## CdI2-type FeBr2 in P-3m1, on the lattice of CoBr2
rev-vdW-DF2 results
frequency of the lowest Γ-point optical mode (negative values denote imaginary frequencies): 95.19 1/cm

## platinum disulphide, 2D form, +1.2% equibiaxial in-plane strain
rSCAN results
frequency of the lowest Γ-point optical mode (negative values denote imaginary frequencies): 294.7 1/cm

## hexagonal niobium diboride
DFT (PBEsol) results
frequency of the lowest Γ-point optical mode (negative values denote imaginary frequencies): 436.2 1/cm

## Mn-Fe compound MnFe2 in P-3m1, -4.5% (0001) biaxial strain, out-of-plane dimension fixed
DFT-LDA results
frequency of the lowest Γ-point optical mode (negative values denote imaginary frequencies): 181.0 1/cm